{"compound": "Nb2PAsS6", "space_group": "Cm, #8", "system": "at the lattice parameters of V2PAsS6", "method": "PBE+D3(BJ)", "near-Fermi-level density of states (DOS, window half-width ≈ 0.2 eV) [states/eV per atom]": 0.605}
{"compound": "PtCuAl3", "space_group": "P3m1, #156", "method": "AM05", "near-Fermi-level density of states (DOS, window half-width ≈ 0.2 eV) [states/eV per atom]": 0.198}
{"compound": "rutile NbO2", "space_group": "P42/mnm", "system": "at 12 GPa", "method": "LDA", "near-Fermi-level density of states (DOS, window half-width ≈ 0.2 eV) [states/eV per atom]": 0.457}
{"compound": "WMoN2", "space_group": "P3m1, #156", "method": "GGA-PBE", "near-Fermi-level density of states (DOS, window half-width ≈ 0.2 eV) [states/eV per atom]": 0.639}
{"compound": "Nb2Si3C5", "space_group": "R3m, #160", "method": "AM05", "near-Fermi-level density of states (DOS, window half-width ≈ 0.2 eV) [states/eV per atom]": 0.376}
{"compound": "AuGaTe2", "space_group": "C2/m, #12", "method": "vdW-DF-cx", "near-Fermi-level density of states (DOS, window half-width ≈ 0.2 eV) [states/eV per atom]": 0.499, "avg. Fermi velocity v_F [10⁵ m/s]": 8.328}
{"compound": "HfW2NbC4", "space_group": "Pmm2", "method": "WC", "near-Fermi-level density of states (DOS, window half-width ≈ 0.2 eV) [states/eV per atom]": 0.617}
{"compound": "HfTiSe4", "space_group": "Cmmm, #65", "system": "+4.5% axial strain in the [100] direction", "method": "GGA-PBEsol", "near-Fermi-level density of states (DOS, window half-width ≈ 0.2 eV) [states/eV per atom]": 0.138, "energy difference ΔE with respect to the unstrained lattice [meV atom⁻¹]": 19.38, "σ (uniaxial, tension positive) [GPa]": 5.724}